Within r2SCAN+rVV10, the band of the C-C stretch of CH3 bonded to C (the 3rd highest in wavenumber of 3 such; 2 modes per cell) at the reacting site after the step Si-H* + Mo(NtBu)2(NMe2)2 → Si-Mo(NtBu)2(NMe2)* + HNMe2 on Si(100)-(2×1) with the dangling bond of each dimer atom saturated by H (computational cell 1.2 nm² in area) (remark: the product may have lower forms) is found to have a harmonic frequency ω of the band's lowest-frequency mode of 813 1/cm and a position of the band's highest-lying mode in the harmonic approximation of 817 1/cm.